First-principles data

Task: estimate the PBEsol result for nickel carbide (R-3c, #167) (wavelength: 633, thickness: 10).
Answer: yellowness b* 5, chroma C* 5, share of sunlight that a flat surface absorbs 44 %, transmittance of daylight through a film 10 nm thick 30 %, width of the hyperbolic range of photon energy 0.00 eV and contrast of the reflectance between polarisations at 633 nm 9 points